Computed values

| formula | space group | case | functional | proportion of lattice thermal conductivity due to interband phonon tunnelling at 300 K (Boltzmann transport, HSE06, modified mass for one element) [%] | relative contribution of four-phonon processes to the scattering of heat-carrying modes at 300 K, from the HSE06 Boltzmann transport equation with the atomic mass of one element modified [%] | phonon mean free path at 50% cumulative lattice thermal conductivity at 300 K (BTE, HSE06, one element's mass changed) [nm] | a-axis lattice thermal conductivity at 300 K (BTE, HSE06, atomic mass of one element modified) [W/m·K] | HSE06 phonon thermal conductivity in the b direction at 300 K from Boltzmann transport theory with one element's mass artificially altered [W/m·K] | HSE06 phonon thermal conductivity in the c direction at 300 K from the Boltzmann transport equation with the mass of one atomic species changed [W/m·K] |
|---|---|---|---|---|---|---|---|---|---|
| gallium aluminum phosphide GaAlP<sub>2</sub> | P-4m2 | temperature: 300, mass of: Al, mass: 69.7 | Boltzmann equation in the hybrid HSE06, with Al's mass set to 69.7 | 0.00 | 17.0 | 898.1 | 111.24 | 111.24 | 109.64 |
| zinc-blende beryllium sulfide | F-43m | temperature: 300, mass of: S, mass: 79.0 | Boltzmann equation in the hybrid HSE06, with S's mass set to 79 | 0.21 | 11.7 | 198.9 | 178.72 | 178.72 | 178.72 |